DFT results

## LuAG (LuAG), neutral V_{O} center
r²SCAN results
change in net magnetic moment per vacancy: 0.00 Bohr magnetons

## Ag1 Cu1 In2 Se2 Te2 [C2]
HSE06 with spin-orbit coupling where it matters, averaged at 300 K, over all directions results
direction-averaged hole mass from HSE06: 0.45 m0

## Mn5Ir [Cmmm], (110) surface
r²SCAN results
work function: 3.70 eV

## Mn5O8 [C2/m]
a learned potential, on slabs that it relaxed and DFT didn't results
average surface energy of the equilibrium crystal shape from slabs relaxed with a machine-learned potential rather than DFT: 1.16 J m-2
Wulff area fraction of the main facet family from slabs relaxed with a machine-learning potential but not with DFT: 28 %
flatness of the Wulff construction from slabs optimized with a machine-learned interatomic potential and not with DFT: 1.11
equilibrium morphology elongation (slabs optimised with an ML potential, not with DFT): 1.126
equilibrium morphology sphericity (slabs optimised by ML potential, not by DFT): 0.93

## O8 Sn1 Ti3 [P2]
r²SCAN results
ε_∞: 5.88
lowest optical phonon frequency at Γ: 136 cm^-1
highest zone-centre vibrational frequency including the LO shift: 827 cm^-1

## N3 Zr4 [C2/m]
GGA-PBEsol results
net spin moment: 0.00 Bohr magnetons per atom

## Br2 Gd1 I1 [C2/m]
HSE results
calculated smallest direct gap: 4.36 eV

## Hf2 N1 Zr1 [R3̄m]
r²SCAN results
volume per atom: 17.5 Å^3/atom

## Ba7NiW8O32 [P1]
B3LYP results
volume per atom: 17.4 Å^3/atom

## ordered Cu₂Hg₀.₆Zn₀.₄SnS₄ [C2]
HSE results
calculated electronic band gap E_g with SOC included: 0.86 eV

## Cu7 Ge1 Zn4 [P1̄]
r²SCAN+rVV10 results
crystallographic density D_x: 8.79 g/cm3
ΔE vs. competing phases: 35 meV atom⁻¹
cohesive energy per atom: 3.36 eV/atom
total density of states (TDOS) at E_F: 0.24 per eV per atom

## F48 S7 Te1 [Im3̄m]
r²SCAN+rVV10 results
ΔH_f: -1.97 eV/atom

## zinc-blende beryllium polonide [F4̄3m]
r²SCAN+rVV10 results
crystallographic density D_x: 7.22 g/cm3
ΔE vs. competing phases: -111 meV atom⁻¹
cohesive energy per atom: 3.28 eV/atom
experimental value: density = 7.3 g/cm³ (sphalerite)

## CuIn3Sb2Te2 [P-4m2], neutral Cu vacancy, Cu-rich
r²SCAN results
formation energy: 0.32 eV

## N1 Ni2 Ti6 [C2/m]
r²SCAN results
remark: −4.47 eV and −3.53 eV on other faces
nitrogen adsorption energy calculated with the r²SCAN functional: -2.99 eV

## Ir1 Se32 Te7 [P1]
r²SCAN+rVV10 results
remark: the magnetic order is undecided
net spin moment: 0.02 Bohr magnetons per atom

## BaLaGaO4 [P212121]
HSE results
ΔH_f: -2.82 eV/atom

## B19 VPt, (011) slab
r²SCAN results
surface energy per unit area: 2.37 J m-2

## Ga2 O4 Sn1 [Ama2], Hᵢ center
derived from the study of a defect (r²SCAN, against HSE06's band edges), and from the study of self-trapping (r²SCAN, with the carrier's self-interaction removed) results
energy cost of replacing a hole with a proton: -0.07 eV

## Au1 Pt1 [R3̄m]
r²SCAN results
crystallographic density D_x: 19.96 g/cm3
cohesive energy per atom: 4.53 eV/atom
total density of states (TDOS) at E_F: 0.47 per eV per atom

## Cd1 In1 P1 S1 [Pmn2₁], (010) slab
band alignment in G0W0 (on r²SCAN's bands) results
G0W0 ionization potential of the most stable surface: 6.18 eV
EA (G0W0): 4.54 eV

## rock-salt titanium carbide, (100) slab
the study of adsorption in BEEF-vdW (on RPBE's structures) results
standard deviation of the hydrogen adsorption energy over the BEEF-vdW ensemble: 0.11 eV

## AgHg2InS4 [Cm]
r²SCAN results
crystallographic density D_x: 6.15 g/cm3
ΔE vs. competing phases: 36 meV atom⁻¹
cohesive energy per atom: 2.62 eV/atom

## orthorhombic rhodium germanide
r²SCAN results
crystallographic density D_x: 9.65 g/cm3
ΔE vs. competing phases: -58 meV atom⁻¹
cohesive energy per atom: 5.22 eV/atom
total density of states (TDOS) at E_F: 0.46 per eV per atom
experimental value: density = 9.8 g/cm³